Calculations on a substitutional cobalt impurity at the hafnium site in zircon-type hafnium(IV) silicate (charge state -2, total spin 3/2, point group approx. Cs) with PBEsol on HSE06 geometries yield a net spin on all the Co atoms of 2.68 electrons, a net spin on all the Hf atoms of 0.01 electrons, a net spin on all the O atoms of 0.30 electrons and a net spin on all the Si atoms of 0.02 electrons.